DFT results

| formula | symmetry | system | theory | result |
|---|---|---|---|---|
| A15 Cr₃Ge | - | point defect Pb_Ge, site fraction 1/8 | GGA-PBEsol | substitution energy 3.46 eV |
| TaMo3Se6Te2 | P-6m2 | - | HISS | density of states within about 0.4 eV of the Fermi level 0.236 states/eV per atom |
| Pb2Sn4Zn2SeS7 | P1 | - | GGA-PBEsol | mean distance from Se to its nearest neighbour 2.545 Å |
| Sr2Au3Ga6 | P-62m | (10-10) surface, 6.8 Å film | r2SCAN+rVV10 | density of states within about 0.2 eV of the Fermi level 0.385 states/eV per atom |
| In7Sn3 | P63mc | Ga substituting for In (6-fold site), 1 in 28 | GGA-PBEsol | substitution energy -0.07 eV |
| hexagonal AuC₂Cr₄Ga | P-6m2 | - | r²SCAN | calculated band gap 0.00 eV |
| rhombohedral Ga₄Pd₃Pt | R3 | point defect In_Ga (next to 6 Ga, 6 Pd and 1 Pt), site fraction 1/16 | r²SCAN | density of states within about 0.4 eV of the Fermi level 0.254 states/eV per atom |
| trigonal tantalum hemicarbide | P-31m | (10-10) face, 10.9 Å thin film | PET-MAD-S 1.6 (machine-learned potential) | surface energy 3.72 J/m2 |